Q: What does TASK give for N on O's site with added F near the interface of amorphous SiO2 on amorphous InGaZnO4 (6.5 Å into the amorphous InGaZnO4 from interface 1) (remark: one site in one model; shallow levels aren't counted; includes a wider rearrangement of the stack; its depth differs with its charge)?
A: The stable charge with the Fermi level at the VBM of amorphous InGaZnO4 is 4 e and the stable charge with the Fermi level at the CBM of amorphous InGaZnO4 is -2 e.

Q: What does HSE06 give for N substituting for O near the a-Al2O3/a-InGaZnO4 interface (3-coordinated site (all Al) in amorphous Al2O3, 1.4 Å away from interface 2) (remark: one site in one model; shallow levels aren't counted; includes a wider rearrangement of the stack; a more oxidized form may be more stable; a charge that is stable in HSE06 wasn't tried in r2SCAN)?
A: The stable charge with the Fermi level at the VBM of amorphous InGaZnO4 is 5 e and the stable charge with the Fermi level at the CBM of amorphous InGaZnO4 is -1 e.